Computed values

Sb occupying Si sites at the (211) twin boundary of C11b WSi2, X_Si substitutional at the GB, distance to GB plane 2.0 Å, one X atom per 0.85 nm² by r²SCAN (remark: not checked against measurements) -> segregation energy relative to a substitutional site in bulk WSi2 (negative = favorable segregation) 0.02 eV